Calculated properties

Q: What does optB88-vdW//rev-vdW-DF2 give for CH2NH adsorbed on Mo(321) (remark: the same calculation in rev-vdW-DF2 missed its lab check on binding energies)?
A: The Gibbs adsorption energy within the harmonic approximation at 200 °C and 10 Pa is -1.29 eV, the Gibbs adsorption energy within the harmonic approximation at 300 °C and 10 Pa is -1.03 eV and the Gibbs adsorption energy within the harmonic approximation at 400 °C and 10 Pa is -0.76 eV.

Task: estimate the RPBE//rev-vdW-DF2 result for CH₃NH₂ surface species on an MoSi₂(112) slab (tetragonal, Si-terminated) (remark: the same calculation in rev-vdW-DF2 missed its lab check on binding energies).
Answer: Gibbs adsorption energy within the harmonic approximation at 200 °C and 10 Pa 0.53 eV, Gibbs adsorption energy within the harmonic approximation at 300 °C and 10 Pa 0.78 eV and Gibbs adsorption energy within the harmonic approximation at 400 °C and 10 Pa 1.02 eV

Q: What does rev-vdW-DF2 give for Ru(EtCp)2 adsorbed on Ru(10-15) (remark: this method missed its lab check on binding energies)?
A: The Gibbs adsorption energy within the harmonic approximation at 200 °C and 10 Pa is -1.93 eV, the Gibbs adsorption energy within the harmonic approximation at 300 °C and 10 Pa is -1.65 eV and the Gibbs adsorption energy within the harmonic approximation at 400 °C and 10 Pa is -1.38 eV.

Task: estimate the rev-vdW-DF2 result for SiH₂I₂ adsorbed on the (110) facet of Mo₃Si with Si as the terminating layer (remark: this method missed its lab check on binding energies; some starts fell apart, so it may be short-lived).
Answer: Gibbs adsorption energy within the harmonic approximation at 200 °C and 10 Pa -0.54 eV, Gibbs adsorption energy within the harmonic approximation at 300 °C and 10 Pa -0.27 eV and Gibbs adsorption energy within the harmonic approximation at 400 °C and 10 Pa 0.00 eV

Q: What does r²SCAN+rVV10//rev-vdW-DF2 give for the NCCHO adsorbate on Cu(111) (remark: the same calculation in rev-vdW-DF2 missed its lab check on binding energies)?
A: The Gibbs adsorption energy within the harmonic approximation at 200 °C and 10 Pa is 0.14 eV, the Gibbs adsorption energy within the harmonic approximation at 300 °C and 10 Pa is 0.39 eV and the Gibbs adsorption energy within the harmonic approximation at 400 °C and 10 Pa is 0.65 eV.

Q: What does optB88-vdW//rev-vdW-DF2 give for the Al(N(CH₃)₂)2I adsorbate on the (111) face of Al₃Sc terminated by aluminum and scandium (remark: the same calculation in rev-vdW-DF2 missed its lab check on binding energies; some starts fell apart, so it may be short-lived)?
A: The Gibbs adsorption energy within the harmonic approximation at 200 °C and 10 Pa is -0.71 eV, the Gibbs adsorption energy within the harmonic approximation at 300 °C and 10 Pa is -0.39 eV and the Gibbs adsorption energy within the harmonic approximation at 400 °C and 10 Pa is -0.07 eV.

Q: What does r²SCAN+rVV10//rev-vdW-DF2 give for the acetylacetonate species Zn(C₂H₅)(acac) adsorbed on the (111) face of rhodium (acac: acetylacetonate) (remark: the same calculation in rev-vdW-DF2 missed its lab check on binding energies; the slab's lower magnetic state isn't used)?
A: The Gibbs adsorption energy within the harmonic approximation at 200 °C and 10 Pa is -1.51 eV, the Gibbs adsorption energy within the harmonic approximation at 300 °C and 10 Pa is -1.18 eV and the Gibbs adsorption energy within the harmonic approximation at 400 °C and 10 Pa is -0.86 eV.

Q: What does optB88-vdW//rev-vdW-DF2 give for CH₃CH(CH₃)NHCCH adsorbed on CoSi(100) exposing both Co and Si atoms (remark: the same calculation in rev-vdW-DF2 missed its lab check on binding energies)?
A: The Gibbs adsorption energy within the harmonic approximation at 200 °C and 10 Pa is -1.34 eV, the Gibbs adsorption energy within the harmonic approximation at 300 °C and 10 Pa is -1.04 eV and the Gibbs adsorption energy within the harmonic approximation at 400 °C and 10 Pa is -0.74 eV.